We ran r2SCAN+U on Co2Ba2CsF11 (I-4m2, No. 119) and found that its avg. Bader vol. (Cs) is 36.4 Å^3, its avg. Bader vol. (Ba) is 22.8 Å^3, its avg. Bader vol. (Co) is 7.2 Å^3 and its avg. Bader vol. (F) is 14.9 Å^3. We ran r2SCAN+U on NdCoB5O10 (P21/c) and found that its avg. Bader vol. (Nd) is 15.6 Å^3, its avg. Bader vol. (Co) is 9.9 Å^3, its avg. Bader vol. (B) is 1.3 Å^3 and its avg. Bader vol. (O) is 12.5 Å^3. We ran r²SCAN on stannite copper cobalt tin selenide and found that its avg. Bader vol. (Cu) is 15.1 Å^3, its avg. Bader vol. (Co) is 14.6 Å^3, its avg. Bader vol. (Sn) is 21.9 Å^3 and its avg. Bader vol. (Se) is 28.6 Å^3. We ran r2SCAN+rVV10 on C10H5ClO3 (P-1, No. 2) and found that its avg. Bader vol. (C) is 9.1 Å^3, its avg. Bader vol. (H) is 5.7 Å^3, its avg. Bader vol. (O) is 16.5 Å^3 and its avg. Bader vol. (Cl) is 29.7 Å^3. When PtRhNiSc (Pmmm, No. 47) is calculated with r²SCAN, the avg. Bader vol. (Sc) is 9.2 Å^3, the avg. Bader vol. (Ni) is 12.2 Å^3, the avg. Bader vol. (Rh) is 17.0 Å^3 and the avg. Bader vol. (Pt) is 19.5 Å^3. We ran r²SCAN on Mn3MoTi2 (P4/mmm, No. 123) and found that its avg. Bader vol. (Ti) is 9.8 Å^3, its avg. Bader vol. (Mo) is 14.9 Å^3 and its avg. Bader vol. (Mn) is 14.7 Å^3. We ran r²SCAN on InCo4Ho7Ge12 (P4/m, No. 83) and found that its avg. Bader vol. (Ho) is 16.2 Å^3, its avg. Bader vol. (Co) is 13.8 Å^3, its avg. Bader vol. (In) is 26.0 Å^3 and its avg. Bader vol. (Ge) is 20.4 Å^3. When Pd2BaGe3 (Cmcm, No. 63) is calculated with r²SCAN, the avg. Bader vol. (Ba) is 25.7 Å^3, the avg. Bader vol. (Pd) is 21.3 Å^3 and the avg. Bader vol. (Ge) is 20.9 Å^3.